## AgAmCl6Cs2 (space group Fm-3m, no. 225)
HSE06 results
calculated band gap: 2.45 eV

## BaSe4TaTl (space group P21/m, no. 11)
r²SCAN+rVV10 results
calculated band gap: 2.28 eV